Relaxed structures from a DFT study of an O vacancy near the interface of amorphous SiO2 on β-Ga2O3(-201)

They can include metastable forms and reference structures, such as a clean host or a free molecule. Learned potentials proposed many of the starting structures, and made any amorphous part.

A periodic cell (Ga120O311Si66, charge +2), relaxed in HSE06:
497
Lattice="10.9108 10.5813 0 -10.2616 10.5813 0 0 0 27.0751" pbc="T T T"
Ga 2.499 14.903 0.124
Ga -6.548 6.816 0.27
Ga 4.008 6.831 0.319
Ga 8.335 11.274 0.302
Ga -2.335 11.158 0.357
Ga -0.339 2.935 0.635
Ga 1.717 4.775 0.709
O -0.808 1.146 0.828
O 3.456 5.181 0.885
O -4.866 7.173 0.933
Ga 6.223 9.007 0.864
O -2.611 9.384 0.916
O 7.921 9.529 0.9
O 3.833 15.732 0.927
O 5.679 7.332 0.961
O -0.553 11.527 0.956
O 0.554 16.656 1.038
O -1.632 6.574 1.075
O 1.73 13.612 1.061
O 0.466 19.48 1.133
O 1.375 3.071 1.202
O -7.705 7.992 1.244
O 2.426 10.946 1.184
O -8.21 11.006 1.21
O 2.943 8.031 1.35
Ga -4.287 8.835 1.295
O 0.154 8.85 1.288
O 7.276 12.331 1.319
O 5.056 10.223 1.417
O -3.369 12.224 1.405
O 4.407 13.016 1.431
Ga 0.004 13.198 1.381
O -1.251 14.474 1.427
O -4.048 15.041 1.366
O -4.331 4.494 1.505
O -5.53 10.106 1.49
O -6.197 12.978 1.482
O -1.527 3.894 1.581
O 0.795 5.983 1.712
O -2.073 17.532 1.768
Ga -1.198 19.11 2.115
Ga 5.69 11.866 2.174
Ga -5.745 14.685 2.218
Ga -3.68 16.655 2.153
Ga -3.139 3.294 2.325
Ga -1.639 8.389 2.257
Ga 3.455 9.625 2.314
Ga -10.11 10.714 2.266
Ga -5.002 11.794 2.315
Ga -2.897 13.851 2.29
Ga 4.863 14.682 2.301
Ga 1.64 18.101 2.257
Ga -4.076 6.121 2.368
Ga -7.152 9.617 2.354
Ga 0.345 10.525 2.373
Ga 2.802 12.653 2.361
Ga -0.794 16.112 2.401
Ga 1.427 7.546 2.451
Ga -7.812 12.71 2.457
Ga -0.917 5.464 2.566
O -3.473 7.967 2.973
O 0.898 12.254 3.08
O -8.938 9.329 3.24
O 9.488 10.028 3.182
O 0.759 1.532 3.345
O 5.109 5.789 3.298
O 1.639 9.358 3.344
O -1.166 9.959 3.335
O -0.096 17.853 3.302
O 2.977 3.718 3.424
O -0.594 7.267 3.432
O 6.063 13.412 3.437
O -4.526 13.482 3.442
O 3.262 14.167 3.446
O 5.33 16.244 3.423
O -2.681 5.28 3.457
O 6.7 10.639 3.458
O -6.815 11.331 3.456
O 3.728 11.3 3.486
O 0.396 14.96 3.52
O -2.407 15.674 3.451
O 2.548 16.998 3.489
O -2.069 2.238 3.622
O -6.155 8.509 3.592
O 4.538 8.641 3.595
O -3.976 10.662 3.611
O -1.758 12.812 3.572
O 0.125 4.389 3.75
O 2.36 6.576 3.772
Ga 8.332 11.143 4.145
Ga -0.391 2.697 4.21
Ga 1.839 4.867 4.243
Ga 4.102 6.953 4.245
Ga -4.508 9.03 4.227
Ga -2.314 11.164 4.167
Ga 2.082 15.348 4.169
Ga 4.206 17.445 4.177
Ga -0.162 13.358 4.258
Ga 5.502 9.856 4.534
Ga -9.077 9.435 5.161
Ga -0.313 17.877 5.205
Ga -2.858 5.183 5.306
Ga -0.704 7.301 5.301
Ga 1.513 9.396 5.267
Ga -6.883 11.513 5.303
Ga 3.533 11.604 5.328
Ga 5.876 13.57 5.255
Ga -4.714 13.655 5.26
Ga -2.54 15.768 5.288
O 5.36 11.782 5.7
O 1.372 18.329 5.73
O -3.351 3.489 5.821
O 0.992 7.745 5.832
O -7.402 9.819 5.792
O 3.229 9.84 5.798
O -0.816 16.206 5.786
O -1.169 5.622 5.883
O 8.725 8.469 5.939
O -5.196 11.976 5.854
O -3.018 14.093 5.856
O 0.017 0.027 5.971
O -4.045 6.378 6.013
O 6.555 6.393 6.018
O -1.906 8.49 6
O -4.633 9.131 6.047
O 0.355 10.626 6.007
O 8.165 11.248 6.006
O -2.408 11.291 6.039
O 1.947 15.494 6.026
O 4.097 17.547 6.02
O -0.534 2.797 6.07
O 1.655 4.921 6.098
O 3.844 7.054 6.085
O -8.036 12.716 6.079
O 2.438 12.777 6.083
O -0.232 13.415 6.078
O 4.729 14.732 6.083
O -5.855 14.838 6.075
O 5.93 9.204 6.155
Ga -5.58 5.758 7.045
Ga 7.191 7.898 7.043
Ga -1.254 10.024 7.021
Ga 9.362 10.012 6.998
Ga 2.366 17.252 7.035
Ga 0.662 1.55 7.07
Ga -2.322 2.434 7.057
Ga 2.861 3.666 7.114
Ga -0.123 4.535 7.117
Ga 5.019 5.789 7.102
Ga 2.046 6.65 7.081
Ga -3.441 7.901 7.085
Ga -6.396 8.797 7.09
Ga -4.218 10.938 7.129
Ga 0.925 12.151 7.142
Ga -2.04 13.043 7.111
Ga 3.145 14.277 7.129
Ga 0.182 15.15 7.104
Ga 4.197 8.783 7.194
Ga 6.367 10.896 7.224
O -5.206 7.527 8.047
O -7.948 8.194 8.046
O -1.143 1.202 8.065
O 1.063 3.313 8.149
O -1.7 3.936 8.136
O 3.244 5.424 8.115
O 0.487 6.084 8.104
O 5.421 7.536 8.101
O 2.616 8.211 8.077
O 7.598 9.644 8.072
O -3.03 9.67 8.059
O -5.792 10.354 8.076
O -0.817 11.816 8.094
O 7.009 12.46 8.093
O -1.367 14.555 8.139
O 3.548 15.985 8.081
O 0.815 16.686 8.055
O -0.22 8.945 8.223
O 4.781 10.365 8.154
O -3.546 12.451 8.171
O 1.367 13.916 8.155
O 0.133 19.514 8.197
O -4.532 4.707 8.285
O -2.381 6.8 8.272
O -8.598 11.055 8.294
O 1.983 11.058 8.299
O 4.196 13.166 8.327
O -4.196 15.293 8.315
O -2.032 17.385 8.255
O -6.375 13.191 8.367
Ga -0.697 7.273 8.823
Ga -0.357 17.864 8.822
Ga 1.807 19.959 8.839
Ga -2.86 5.138 8.9
Ga 1.453 9.389 8.865
Ga -2.531 15.744 8.923
Ga -6.929 11.525 8.961
Ga 3.632 11.537 8.999
Ga -4.709 13.65 8.985
Ga 5.86 13.651 8.951
Ga -1.242 1.313 9.924
Ga -5.343 7.647 9.925
Ga -3.179 9.794 9.944
Ga 0.936 3.414 10.037
Ga 3.11 5.512 9.982
Ga 5.262 7.639 9.977
Ga 7.439 9.771 9.968
Ga -0.939 11.904 9.961
Ga 3.427 16.09 9.958
Ga 1.248 14.001 10.052
O 6.99 8.047 10.386
O -3.618 8.061 10.363
O -1.451 10.219 10.371
O 9.163 10.212 10.367
O 5.126 16.522 10.43
O 4.805 5.939 10.473
O 0.409 1.751 10.551
O 2.619 3.861 10.6
O 0.728 12.332 10.556
O 2.946 14.434 10.578
O -0.785 7.295 10.671
O -6.42 8.893 10.653
O 4.175 8.89 10.687
O 1.293 9.404 10.689
O 2.332 17.328 10.745
O -0.45 17.87 10.67
O 1.627 19.969 10.667
O -2.948 5.181 10.769
O 2.012 6.757 10.764
O -4.297 10.927 10.808
O 6.306 10.913 10.807
O -7.131 11.709 10.772
O 3.443 11.717 10.798
O -4.651 13.812 10.835
O 5.937 13.8 10.799
O -2.611 15.772 10.789
O -0.247 4.563 10.918
O 0.073 15.144 10.936
O 8.635 12.842 11.25
O -1.962 12.851 11.282
Ga -2.642 7.026 11.6
Ga -0.388 9.155 11.604
Ga -2.302 17.601 11.625
Ga -0.044 19.734 11.602
Ga 0.473 6.168 11.686
Ga -7.9 8.347 11.723
Ga 2.683 8.347 11.749
Ga 0.803 16.752 11.693
Ga -4.548 15.489 11.834
Ga 6.042 15.491 11.785
Ga -5.937 10.432 11.937
Ga -8.782 11.269 11.896
Ga 1.792 11.269 11.919
Ga -1.834 4.121 11.979
Ga 4.656 10.425 11.959
Ga -3.854 12.395 11.969
Ga 6.745 12.397 11.956
Ga -6.737 13.37 12.023
Ga 3.849 13.363 12.019
Ga -1.514 14.707 12.005
O -1.978 8.645 12.426
O 8.622 8.649 12.428
O -4.246 6.463 12.607
O 6.347 6.47 12.628
O 0.09 10.742 12.624
O 10.694 10.737 12.616
O -7.66 9.982 12.658
O 2.923 9.987 12.676
O 4.169 4.407 12.849
O 0.678 7.85 12.826
O -5.518 12.15 12.764
O 5.08 12.149 12.756
O 4.506 14.983 12.81
O 1.012 18.436 12.827
O 1.909 2.292 12.913
O -1.633 5.944 12.924
Ga 9.443 11.977 12.93
O 2.231 12.881 12.92
O -1.296 16.53 12.948
O 1.407 5.14 13
O -6.945 7.26 12.988
O 3.641 7.27 13.02
Ga -1.157 11.978 12.973
O 1.739 15.72 12.999
O -4.903 9.352 13.156
O 5.69 9.354 13.181
O 7.312 14.246 13.16
O -3.284 14.279 13.186
O -0.901 3.089 13.33
O -2.802 11.309 13.347
O 7.803 11.309 13.334
O -0.58 13.672 13.352
Ga -3.133 9.496 13.53
Ga 7.468 9.501 13.534
Ga 3.068 5.679 13.611
Ga 3.408 16.248 13.587
Ga 0.836 3.529 13.737
Ga -5.222 7.625 13.715
Ga 5.373 7.624 13.74
Ga 1.159 14.117 13.747
Si -2.179 6.562 14.406
Si -1.838 17.159 14.428
O -3.211 7.831 14.503
O 7.391 7.844 14.514
Si 0.55 7.865 14.462
Si 0.893 18.467 14.466
Si -3.577 3.847 14.82
Si -3.264 14.46 14.845
O 1.653 6.826 15.041
O -0.82 7.213 15.029
O 0.853 9.359 14.955
O 1.989 17.426 15.045
O -0.479 17.819 15.04
O 1.213 19.959 14.957
O -2.774 5.235 15.144
O -2.44 15.837 15.172
O 0.777 4.167 15.448
O 4.857 7.224 15.434
O -5.758 7.279 15.413
O -2.6 13.14 15.534
O 8.008 13.123 15.529
O -4.744 14.591 15.518
O 5.847 14.555 15.481
O 1.09 14.77 15.451
O -0.978 11.011 15.621
O 9.638 10.992 15.65
O 3.49 15.739 15.631
O 3.155 5.17 15.708
Si 1.511 5.48 15.97
Si 1.853 16.074 15.955
Si -10.046 10.442 16.12
Si 0.506 10.449 16.092
O 1.519 11.714 16.249
O -9.049 11.717 16.315
Si -2.13 11.873 16.417
Si 8.484 11.865 16.425
O 3.6 13.371 16.377
Si 4.532 14.68 16.39
Si 4.218 4.125 16.454
O -6.963 13.387 16.455
Si 4.909 8.018 16.795
Si -5.703 8.05 16.785
O 3.934 9.335 16.859
O -6.649 9.387 16.885
O 7.246 10.949 16.936
O -3.363 10.952 16.928
O 6.434 8.496 17.134
O -4.175 8.502 17.153
Si 2.495 12.574 17.245
Si -8.083 12.593 17.309
O 0.919 5.943 17.368
O 0.532 9.598 17.45
O 1.32 16.515 17.384
O 0.905 20.133 17.457
O -1.611 1.752 17.727
O -1.314 12.336 17.718
O 4.83 15.16 17.913
O 4.564 4.598 17.975
O -6.283 7.145 18.017
Si -3.8 9.803 18.024
Si 6.792 9.794 18.015
O 4.364 7.147 18.068
O -2.37 4.166 18.235
O 3.408 11.636 18.159
O -7.183 11.659 18.241
O 1.357 2.979 18.321
Si -6.73 10.133 18.332
Si 3.846 10.109 18.288
O 1.675 13.524 18.271
O -2.033 14.761 18.278
Si -5.683 5.893 18.821
O -4.08 6.084 18.839
Si 0.201 6.294 18.777
O -1.417 6.466 18.78
O 5.398 10.125 18.828
Si 0.604 16.845 18.8
O -1.012 17.033 18.807
Si -2.033 2.744 18.907
Si 4.983 5.909 18.88
Si 1.022 9.236 18.947
O -5.176 10.142 18.863
Si -1.708 13.322 18.913
O -3.677 16.694 18.901
O -2.558 9.523 19.031
O 8.018 9.5 19.041
Si 1.379 19.786 18.964
Si -2.638 5.471 19.154
O -7.955 9.485 19.195
O 2.607 9.488 19.154
Si -2.242 16.064 19.214
O 0.808 7.68 19.282
O 1.203 18.229 19.32
O -3.076 12.826 19.626
O 7.492 12.809 19.581
Si 0.724 3.474 19.736
Si 1.067 13.997 19.702
O 0.595 5.082 19.753
O 0.987 15.61 19.754
O 0.312 20.642 19.849
O -0.756 2.825 19.899
O -0.018 10.1 19.858
O -0.42 13.38 19.882
Si -1.563 9.783 20.287
Si 9.027 9.774 20.283
O 4.655 16.452 20.339
O 4.458 5.901 20.419
O -2.645 4.972 20.694
O -2.21 15.595 20.767
O 1.62 3.119 21.015
O 1.937 13.554 20.967
O 8.441 11.015 21.115
Si 7.305 12.143 21.051
Si -3.237 12.183 21.11
O -2.169 10.989 21.154
O 5.827 11.51 21.237
O -1.443 8.53 21.31
O -4.75 11.642 21.303
O -1.13 19.133 21.35
O 3.348 10.26 21.743
O -7.251 10.392 21.774
Si 4.739 16.155 21.948
Si 4.573 5.576 22.02
Si -3.264 4.338 22.052
O 7.676 13.301 22.111
Si -2.8 14.936 22.13
Si 4.53 11.335 22.186
Si -6.054 11.444 22.238
O -2.739 13.316 22.154
O -4.383 15.235 22.233
O 6.088 15.302 22.185
Si 2.723 13.858 22.34
Si 2.418 3.413 22.386
O 3.177 4.843 22.422
O 3.919 12.795 22.403
O 3.405 15.321 22.353
O -6.684 12.896 22.472
O 0.926 8.754 22.554
O 1.231 19.476 22.578
Si -0.724 8.619 22.762
Si 2.225 9.71 22.839
Si -0.407 19.285 22.795
O -6.072 6.857 22.949
Si -8.392 9.869 22.863
O 4.838 6.823 23.045
O -2.329 4.898 23.234
O -1.903 15.536 23.335
O 1.615 11.071 23.418
O -8.999 11.249 23.419
O -1.28 9.951 23.511
O 9.295 10.076 23.48
O -1.232 7.309 23.568
O 5.075 10.851 23.631
O 1.727 13.635 23.624
O 1.388 3.237 23.657
O -5.505 10.932 23.667
O -0.897 17.997 23.659
O 3.165 9.045 23.983
O -7.492 9.216 24.032
Si -2.318 6.233 24.141
O -3.843 6.706 24.236
Si -1.79 16.802 24.338
Si 0.933 1.875 24.406
Si -5.39 7.119 24.429
Si 1.245 12.287 24.38
Si 5.396 7.07 24.572
Si 4.458 9.779 24.643
Si -6.167 9.896 24.693
O -0.32 12.115 24.72
O -3.319 17.175 24.699
O -0.637 1.662 24.776
Si 9.3 10.915 24.848
O -5.179 8.667 24.934
Si -1.272 10.79 24.887
O 5.572 8.665 24.96
O -1.897 5.849 25.639
O 4.331 6.524 25.639
O -2.593 11.295 25.638
O 7.977 11.427 25.597
O 4.608 17.037 25.581
O -1.039 16.407 25.74
O 1.712 1.765 25.849
O 2.028 12.103 25.816
O 9.772 9.753 25.919
O 1.432 15.491 25.93
O -0.734 9.665 25.953
O 4.048 10.489 26.044
O 0.933 18.079 26
O -6.524 10.678 26.074
O -8.883 9.788 26.199
O 0.252 7.231 26.333
O 1.746 9.444 26.296
Si 0.404 16.62 26.438
Si 2.567 10.796 26.619
Si -7.988 11.038 26.645
Si 0.734 19.553 26.558
O 0.098 4.649 26.718
Si 0.348 8.789 26.706
Si -0.812 6.068 26.785

A periodic cell (Ga120O311Si66, charge +1, net moment 1 μB), relaxed in HSE06:
497
Lattice="10.9108 10.5813 0 -10.2616 10.5813 0 0 0 27.0751" pbc="T T T"
Ga -6.466 6.807 0.306
Ga 8.337 11.154 0.332
Ga 4.197 6.853 0.364
Ga -2.251 11.127 0.359
Ga -0.296 2.897 0.646
Ga 1.795 4.776 0.7
Ga -0.022 13.486 0.656
Ga 2.09 15.337 0.687
O -0.794 1.116 0.821
O 3.552 5.181 0.866
O -4.754 7.143 0.934
O -2.528 9.362 0.904
O 8.021 9.413 0.944
O -0.485 11.7 0.874
O 3.842 15.725 0.865
O -1.238 17.112 1.012
O 1.452 3.038 1.114
O -1.577 6.535 1.065
O 5.869 7.26 1.143
O 1.721 13.619 1.148
O -8.188 10.898 1.205
O 2.432 10.933 1.233
O 0.542 19.458 1.225
Ga -4.198 8.809 1.343
O 0.19 8.905 1.279
O 7.284 12.248 1.335
O -7.536 7.977 1.374
O 3.04 7.988 1.369
O -3.328 12.152 1.398
O -3.972 14.97 1.442
O -4.29 4.445 1.497
O -5.447 10.075 1.528
O 5.123 10.137 1.487
O -6.145 12.93 1.485
O 4.396 12.963 1.489
O -1.488 3.85 1.598
O -1.218 14.448 1.602
O 0.87 5.97 1.722
O 1.175 16.549 1.69
Ga 6.44 8.917 1.765
Ga -10.089 10.665 2.249
Ga 5.673 11.822 2.192
Ga -5.715 14.629 2.227
Ga 4.882 14.664 2.247
Ga -1.134 19.017 2.162
Ga -3.114 3.213 2.31
Ga -1.536 8.431 2.276
Ga 3.511 9.579 2.326
Ga 0.459 10.647 2.303
Ga -4.957 11.754 2.345
Ga -2.825 13.718 2.273
Ga -3.682 16.56 2.289
Ga -3.999 6.078 2.354
Ga -7.056 9.584 2.418
Ga -7.787 12.662 2.407
Ga 2.771 12.68 2.394
Ga 1.841 18.104 2.435
Ga 1.514 7.524 2.471
Ga -0.557 16.055 2.532
Ga -0.87 5.451 2.551
O -3.374 7.978 2.989
O 9.576 10.019 3.238
O 0.793 1.521 3.296
O -8.857 9.292 3.317
O 1.731 9.306 3.332
O -1.058 10.032 3.281
O 2.987 3.664 3.401
O 5.114 5.633 3.417
O -0.527 7.275 3.427
O 1.159 12.073 3.355
O 6.104 13.382 3.442
O 5.408 16.22 3.416
O -0.202 17.868 3.398
O -2.621 5.3 3.456
O 6.745 10.525 3.48
O -6.773 11.305 3.46
O -4.464 13.422 3.453
O 3.303 14.2 3.455
O -2.297 16.077 3.455
O -2.057 2.202 3.64
O 4.649 8.549 3.594
O -3.893 10.652 3.64
O 3.942 11.203 3.584
O -1.707 12.817 3.636
O 0.156 4.365 3.742
O -6.036 8.502 3.672
O 0.459 14.937 3.724
O 2.412 6.533 3.798
O 2.665 17.071 3.782
Ga -0.368 2.667 4.188
Ga 1.873 4.827 4.237
Ga 8.377 11.083 4.162
Ga -2.233 11.16 4.184
Ga -0.032 13.25 4.221
Ga -6.534 6.85 4.279
Ga 4.151 6.898 4.285
Ga -4.389 9.021 4.269
Ga 2.163 15.374 4.259
Ga 5.401 9.925 4.556
Ga -9.05 9.422 5.215
Ga 1.545 9.416 5.234
Ga 5.9 13.611 5.248
Ga -2.825 5.208 5.299
Ga -0.659 7.313 5.295
Ga -6.849 11.506 5.308
Ga -4.679 13.665 5.26
Ga -2.516 15.846 5.296
Ga -0.344 17.918 5.271
Ga 3.555 11.646 5.369
O -3.328 3.524 5.831
O 1.03 7.765 5.835
O -7.372 9.825 5.834
O 3.258 9.862 5.809
O 5.383 11.849 5.763
O -2.983 14.153 5.821
O 1.343 18.351 5.826
O -1.134 5.638 5.882
O -5.167 11.986 5.863
O -0.813 16.24 5.866
O -4.015 6.4 6.023
O 6.552 6.431 6.045
O -1.869 8.504 5.994
O 8.716 8.513 6.01
O -10.217 10.614 6.003
O 0.39 10.617 6.032
O 8.185 11.271 6.026
O -0.505 2.797 6.059
O 1.682 4.914 6.096
O -6.744 6.999 6.113
O 3.858 7.06 6.113
O -4.576 9.151 6.085
O -2.369 11.296 6.052
O -8.005 12.713 6.08
O 2.47 12.813 6.124
O -0.205 13.398 6.082
O -5.829 14.837 6.086
O 4.756 14.77 6.105
O 1.984 15.511 6.114
O 5.911 9.257 6.173
Ga -2.299 2.445 7.044
Ga -1.215 10.034 7.037
Ga 9.375 10.042 7.035
Ga 0.69 1.555 7.071
Ga 2.887 3.665 7.113
Ga -0.089 4.538 7.1
Ga -5.541 5.776 7.098
Ga 5.034 5.799 7.12
Ga 2.077 6.664 7.073
Ga -3.4 7.917 7.108
Ga 7.178 7.941 7.071
Ga -6.362 8.797 7.123
Ga -4.182 10.944 7.129
Ga -1.994 13.064 7.07
Ga 0.207 15.153 7.118
Ga 2.381 17.264 7.083
Ga 4.217 8.814 7.215
Ga 6.376 10.93 7.236
Ga 0.94 12.167 7.152
Ga 3.177 14.302 7.179
O -1.123 1.217 8.076
O 1.087 3.314 8.146
O -1.663 3.944 8.132
O 3.264 5.427 8.119
O 0.521 6.087 8.101
O -5.153 7.544 8.091
O 5.433 7.562 8.123
O -7.922 8.207 8.092
O 2.64 8.222 8.095
O -2.986 9.681 8.077
O 7.592 9.677 8.104
O -5.752 10.363 8.1
O -0.795 11.817 8.105
O -3.511 12.476 8.144
O 7.047 12.481 8.123
O 3.581 16 8.133
O 0.832 16.688 8.114
O -0.196 8.95 8.245
O 4.794 10.394 8.189
O 1.383 13.922 8.189
O -1.348 14.556 8.15
O 0.137 19.541 8.245
O -4.498 4.721 8.316
O -2.345 6.809 8.284
O -8.576 11.069 8.314
O 2 11.079 8.321
O -4.179 15.307 8.323
O -2.036 17.412 8.286
O -6.354 13.197 8.376
O 4.221 13.193 8.369
Ga -0.657 7.273 8.828
Ga -0.352 17.877 8.833
Ga -2.817 5.143 8.903
Ga -9.088 9.394 8.857
Ga 1.478 9.404 8.87
Ga -2.51 15.753 8.919
Ga -6.902 11.53 8.967
Ga 3.644 11.561 9.026
Ga -4.68 13.654 8.971
Ga 5.894 13.662 8.974
Ga -1.24 1.33 9.927
Ga 0.95 3.419 10.028
Ga 3.121 5.522 9.979
Ga -5.321 7.658 9.958
Ga 5.269 7.66 9.992
Ga -3.162 9.807 9.951
Ga 7.429 9.803 9.985
Ga -0.926 11.918 9.956
Ga 3.441 16.102 9.996
Ga 1.254 14.015 10.07
O -3.597 8.079 10.39
O 6.989 8.08 10.421
O -1.44 10.238 10.398
O 9.153 10.24 10.402
O -5.771 5.956 10.466
O 4.813 5.957 10.476
O 0.411 1.765 10.563
O 2.627 3.873 10.602
O 0.729 12.35 10.586
O 2.946 14.451 10.617
O -0.768 7.3 10.678
O -6.406 8.906 10.675
O 4.18 8.91 10.703
O 1.305 9.416 10.698
O -0.45 17.887 10.687
O 1.634 19.99 10.689
O -2.923 5.193 10.773
O 2.024 6.768 10.763
O -4.288 10.938 10.809
O 6.297 10.941 10.83
O -7.123 11.719 10.779
O 3.442 11.737 10.825
O -4.639 13.818 10.824
O 5.944 13.817 10.822
O -2.606 15.784 10.791
O 2.341 17.345 10.77
O -0.229 4.572 10.918
O 0.078 15.16 10.953
O -1.956 12.865 11.278
O 8.638 12.863 11.255
Ga -2.617 7.03 11.603
Ga -0.374 9.166 11.61
Ga -2.292 17.615 11.628
Ga -0.043 19.749 11.612
Ga 0.491 6.177 11.685
Ga -7.892 8.364 11.737
Ga 0.808 16.766 11.701
Ga 2.687 8.363 11.754
Ga -4.534 15.498 11.818
Ga 6.051 15.495 11.812
Ga -5.93 10.444 11.945
Ga -8.779 11.277 11.899
Ga 1.797 11.282 11.937
Ga -1.816 4.132 11.971
Ga 4.655 10.445 11.975
Ga -3.849 12.409 11.965
Ga 6.738 12.419 11.981
Ga -6.731 13.375 12.013
Ga 3.844 13.379 12.046
Ga -1.512 14.719 12.004
O -1.954 8.644 12.447
O 8.636 8.655 12.46
O -4.227 6.471 12.618
O 6.353 6.476 12.634
O 0.099 10.75 12.64
O 10.7 10.752 12.629
O -7.653 9.998 12.673
O 2.926 9.998 12.694
O 4.183 4.411 12.833
O 0.685 7.857 12.829
O -5.51 12.161 12.767
O 5.075 12.167 12.785
O 4.506 15.001 12.836
O 1.005 18.439 12.834
O 1.915 2.305 12.916
O -1.629 5.944 12.936
Ga 9.441 11.988 12.92
O 1.413 5.153 13.007
O -6.941 7.275 12.998
O 3.642 7.275 13.012
Ga -1.154 11.989 12.951
O 2.231 12.891 12.951
O 1.737 15.735 13.017
O -1.305 16.532 12.957
O -4.896 9.364 13.165
O 5.691 9.37 13.192
O -3.292 14.28 13.176
O 7.286 14.26 13.164
O -0.905 3.1 13.33
O -2.796 11.316 13.339
O 7.801 11.322 13.337
O -0.587 13.681 13.355
Ga -3.122 9.504 13.527
Ga 7.469 9.511 13.543
Ga 3.084 5.676 13.596
Ga 3.406 16.268 13.603
Ga 0.834 3.537 13.73
Ga -5.211 7.632 13.714
Ga 5.373 7.634 13.73
Ga 1.148 14.129 13.754
Si -2.189 6.569 14.408
Si -1.859 17.157 14.432
O -3.213 7.844 14.511
Si 0.541 7.88 14.462
O 7.38 7.85 14.528
Si 0.87 18.466 14.467
Si -3.613 3.862 14.821
Si -3.286 14.454 14.834
O 0.846 9.378 14.946
O 1.176 19.965 14.943
O -0.828 7.22 15.032
O -0.493 17.805 15.049
O -2.806 5.249 15.147
O 1.643 6.854 15.056
O 1.98 17.442 15.054
O -2.473 15.835 15.17
O 0.743 4.183 15.439
O -5.761 7.249 15.402
O 4.826 7.247 15.417
O -2.625 13.129 15.514
O 7.969 13.132 15.514
O -4.773 14.566 15.504
O 5.81 14.552 15.492
O 1.061 14.781 15.459
O 3.134 5.159 15.643
O -1.007 10.99 15.615
O 9.582 10.99 15.621
O 3.462 15.741 15.646
Si 1.494 5.491 15.947
Si 1.826 16.085 15.955
Si -10.102 10.45 16.094
Si 0.48 10.446 16.095
O 1.151 1.146 16.289
O 1.468 11.727 16.295
Si 4.173 4.109 16.413
Si -2.165 11.856 16.391
Si 8.425 11.86 16.394
O -7.03 13.386 16.432
O 3.547 13.384 16.427
Si 4.499 14.68 16.406
Si -5.728 8.038 16.764
Si 4.855 8.045 16.774
O -6.678 9.374 16.84
O 3.907 9.383 16.84
O -3.402 10.937 16.897
O 7.182 10.945 16.894
O -4.202 8.49 17.141
O 6.38 8.498 17.148
Si -8.143 12.587 17.293
Si 2.436 12.591 17.296
O 0.937 5.926 17.369
O 0.507 9.562 17.433
O 1.277 16.535 17.375
O 0.837 20.145 17.43
O -1.686 1.739 17.707
O -1.361 12.323 17.698
O 4.475 4.599 17.932
O 4.814 15.165 17.923
O -6.325 7.148 17.999
O 4.253 7.163 18.013
Si -3.837 9.798 18.004
Si 6.747 9.809 18.004
O -2.496 4.148 18.196
O -7.234 11.639 18.203
O 3.345 11.646 18.208
O -2.18 14.736 18.175
O 1.294 2.944 18.328
Si -6.775 10.114 18.288
Si 3.808 10.122 18.289
O 1.617 13.535 18.332
O -1.439 6.423 18.721
O -1.121 17.011 18.698
Si -5.709 5.91 18.813
Si 4.869 5.923 18.822
O -4.109 6.128 18.823
Si 0.18 6.269 18.759
O -5.224 10.133 18.825
O 5.36 10.147 18.826
O -3.792 16.718 18.811
Si 0.499 16.866 18.755
Si -2.138 2.733 18.875
Si 0.997 9.209 18.932
Si -1.82 13.323 18.857
Si 1.319 19.801 18.933
O -2.597 9.532 19.022
O 7.988 9.544 19.019
Si -2.685 5.467 19.116
O -8.005 9.454 19.139
O 2.582 9.457 19.139
Si -2.366 16.056 19.095
O 0.763 7.659 19.281
O 1.071 18.255 19.291
O -3.181 12.782 19.555
O 7.41 12.775 19.573
Si 0.629 3.447 19.726
O 0.555 5.059 19.741
Si 0.939 14.042 19.723
O 0.866 15.653 19.735
O -0.035 10.09 19.83
O -0.554 13.431 19.846
O 0.287 20.693 19.823
O -0.866 2.838 19.859
O 4.32 5.904 20.346
Si -1.581 9.796 20.264
Si 9.006 9.803 20.26
O 4.637 16.468 20.329
O -2.367 15.561 20.633
O -2.685 4.974 20.655
O 1.428 3.055 21.049
Si -3.302 12.141 21.046
O -2.145 11.035 21.109
O 8.432 11.024 21.124
Si 7.276 12.133 21.063
O 1.711 13.658 21.063
O -1.48 8.558 21.307
O -4.754 11.477 21.27
O 5.825 11.463 21.291
O -1.137 19.132 21.283
O -7.236 10.287 21.711
O 3.323 10.281 21.73
Si 4.728 16.165 21.936
Si -3.28 4.346 22.028
Si 4.407 5.588 21.953
Si -2.951 14.933 22.01
O 3.861 12.882 22.137
O -2.919 13.318 22.076
O 7.659 13.311 22.093
Si -6.097 11.399 22.162
Si 4.462 11.406 22.157
O -6.705 12.873 22.2
O -4.511 15.303 22.173
O 6.068 15.297 22.169
Si 2.352 3.335 22.337
O 3.046 4.792 22.344
Si 2.664 13.926 22.33
O 3.364 15.38 22.342
O 0.896 8.795 22.537
O 1.254 19.375 22.493
Si -0.387 19.225 22.722
Si -0.75 8.653 22.756
Si -8.385 9.78 22.795
Si 2.175 9.78 22.822
O -6.052 6.865 22.924
O 4.53 6.852 22.965
O -2.312 4.914 23.18
O -1.972 15.497 23.152
O -9.034 11.163 23.287
O 1.53 11.167 23.31
O -1.288 9.997 23.501
O 9.327 9.976 23.478
O -0.856 17.901 23.527
O -1.253 7.342 23.563
O 1.472 3.095 23.705
O -5.662 11.068 23.681
O 4.858 11.125 23.696
O 1.81 13.68 23.714
O -7.495 9.185 24
O 3.067 9.193 24.029
Si -2.3 6.221 24.129
Si -1.936 16.812 24.085
O 6.81 6.714 24.198
O -3.834 6.64 24.262
Si 0.944 1.714 24.374
Si -5.351 7.161 24.387
Si 5.29 7.202 24.386
Si 1.259 12.311 24.388
O 5.541 8.793 24.616
Si -6.162 9.883 24.637
Si 4.408 9.908 24.636
O -0.631 1.572 24.724
O -5.057 8.739 24.684
O -0.319 12.186 24.737
Si -1.245 10.828 24.88
Si 9.349 10.799 24.862
O -1.839 5.812 25.607
O -6.28 6.633 25.586
O -2.563 11.304 25.65
O 8.028 11.285 25.618
O -1.503 16.383 25.566
O 4.452 6.684 25.655
O -8.574 12.013 25.802
O 1.995 12.031 25.825
O -0.646 9.718 25.926
O 9.925 9.671 25.907
O -6.491 10.479 26.108
O 4.084 10.494 26.112
O 0.256 7.245 26.323
O -8.763 9.38 26.291
O 0.615 17.788 26.277
O 1.812 9.4 26.354
Si -7.988 10.753 26.648
O 0.151 4.648 26.727
Si 0.385 8.795 26.707
Si 2.596 10.774 26.661
O 0.456 15.191 26.708
Si -0.437 16.613 26.726
Si 0.732 19.343 26.652
Si -0.772 6.049 26.768
